Simulation summary

Within GGA-PBEsol, ZnHgSi2O6 in R3 (remark: without LO-TO splitting) is found to have a highest optical phonon frequency at Γ of 783 cm^-1. Within GGA-PBEsol, AsSi₂Ti₆ in P-62m, #189 (remark: without LO-TO splitting) is found to have a highest optical phonon frequency at Γ of 403 cm^-1. Within MACE-MPA-0 (machine-learned potential), BiBr₆KNa₂ in R3, #146 (remark: without LO-TO splitting) is found to have a highest optical phonon frequency at Γ of 158 cm^-1. TaRh2B4 in Immm (+0.75% uniaxial strain along [001]) was studied in SevenNet-0 (machine-learned potential) (remark: doubtful: it relaxed to a cell whose proportions differ from the given one's by over 8%; without LO-TO splitting), where its highest optical phonon frequency at Γ equals 611 cm^-1. CaSbZr in P4/nmm, #129 was studied in PET-OMat-S (machine-learned potential) (remark: without LO-TO splitting), where its highest optical phonon frequency at Γ equals 221 cm^-1. Al₃AsInSb₃ in Cm, #8 (under 1 GPa pressure) was studied in GGA-PBEsol (remark: without LO-TO splitting), where its highest optical phonon frequency at Γ equals 353 cm^-1. Al₃Ca₄LiN₆ in Im-3m, #229 was studied in SevenNet-0 (machine-learned potential) (remark: without LO-TO splitting), where its highest optical phonon frequency at Γ equals 957 cm^-1. Within GGA-PBEsol, Ag4Si in Cmmm (remark: without LO-TO splitting) is found to have a highest optical phonon frequency at Γ of 289 cm^-1. K2GaAlO4 in P2/m was studied in HSE (remark: without LO-TO splitting), where its highest optical phonon frequency at Γ equals 598 cm^-1. Within r²SCAN, Ta2MoN3 in P-62c (remark: without LO-TO splitting) is found to have a highest optical phonon frequency at Γ of 683 cm^-1. Within MACE-MPA-0 (machine-learned potential), Al₄AsSb₃ in R3m, #160 (fixed Ga₄AsSb₃ cell) (remark: without LO-TO splitting) is found to have a highest optical phonon frequency at Γ of 318 cm^-1. Within GGA-PBEsol, Ag₂LaMgZn₂ in P-3m1, #164 (remark: without LO-TO splitting) is found to have a highest optical phonon frequency at Γ of 211 cm^-1. Sb4Al3PAs6 in R3m was studied in MACE-MPA-0 (machine-learned potential) (remark: without LO-TO splitting), where its highest optical phonon frequency at Γ equals 431 cm^-1. Within GGA-PBEsol, CrMo₂O₆V in R3, #146 (under 8 GPa pressure) (remark: without LO-TO splitting) is found to have a highest optical phonon frequency at Γ of 726 cm^-1. AgLi₂Sn in F-43m, #216 was studied in PET-OMAD-S (machine-learned potential) (remark: without LO-TO splitting), where its highest optical phonon frequency at Γ equals 337 cm^-1. Sr2Ga2Al2TeS7 in Cm was studied in r²SCAN (remark: without LO-TO splitting), where its highest optical phonon frequency at Γ equals 465 cm^-1. Mg₃N₃Ta in Cmcm, #63 ((100) biaxial strain, ε = -1%) was studied in MACE-MPA-0 (machine-learned potential) (remark: without LO-TO splitting), where its highest optical phonon frequency at Γ equals 788 cm^-1. AlMoN₂Ta₂ in P4/nmm, #129 was studied in GGA-PBEsol (remark: without LO-TO splitting), where its highest optical phonon frequency at Γ equals 554 cm^-1. HMo₂ in I4₁/amd, #141 was studied in GGA-PBEsol (remark: without LO-TO splitting), where its highest optical phonon frequency at Γ equals 1188 cm^-1. CsIr₃Rb₂S₆ in Cm, #8 ((001) biaxial strain, ε = +1%) was studied in PET-MAD-S 1.6+D3(BJ) (machine-learned potential) (remark: without LO-TO splitting), where its highest optical phonon frequency at Γ equals 340 cm^-1. Within HSE, CGeZr₂ in R3m, #160 (remark: without LO-TO splitting) is found to have a highest optical phonon frequency at Γ of 584 cm^-1. Cs₃RbTe₂ in P-4m2, #115 was studied in r2SCAN+D3(BJ) (remark: without LO-TO splitting), where its highest optical phonon frequency at Γ equals 83 cm^-1. Mn₃Pb in Fm-3m, #225 was studied in GGA-PBEsol (remark: not the ground state; without LO-TO splitting), where its highest optical phonon frequency at Γ equals 233 cm^-1. Within MACE-MPA-0 (machine-learned potential), GeHf₂Nb₂Si in P4mm, #99 (fixed Nb₂Ti₂GeSi cell) (remark: without LO-TO splitting) is found to have a highest optical phonon frequency at Γ of 432 cm^-1. Within r²SCAN, CaHf₂O₆Pb in Imm2, #44 (remark: without LO-TO splitting) is found to have a highest optical phonon frequency at Γ of 802 cm^-1. MgZn3Se3Te in Amm2 (-3% biaxial strain in the (001) plane) was studied in r²SCAN (remark: without LO-TO splitting), where its highest optical phonon frequency at Γ equals 304 cm^-1. AlInN₂ in R3m, #160 was studied in SevenNet-0 (machine-learned potential) (remark: without LO-TO splitting), where its highest optical phonon frequency at Γ equals 724 cm^-1. Within r²SCAN, PtRh₂Ru in I-4m2, #119 (uniaxial strain ε = +0.5% along [001]) (remark: without LO-TO splitting) is found to have a highest optical phonon frequency at Γ of 213 cm^-1. Within GGA-PBEsol, Al₃MnRh₂ in P4/mmm, #123 (fixed MnCo₂Al₃ cell) (remark: without LO-TO splitting) is found to have a highest optical phonon frequency at Γ of 457 cm^-1. Within GGA-PBEsol, Bi₆Ga₅In in P3m1, #156 (under 8 GPa pressure) (remark: without LO-TO splitting) is found to have a highest optical phonon frequency at Γ of 219 cm^-1. Se₄W₂Zn in Fd-3m, #227 was studied in r²SCAN (remark: without LO-TO splitting), where its highest optical phonon frequency at Γ equals 266 cm^-1. GaNiRuZn in F-43m, #216 was studied in r²SCAN (remark: without LO-TO splitting), where its highest optical phonon frequency at Γ equals 237 cm^-1.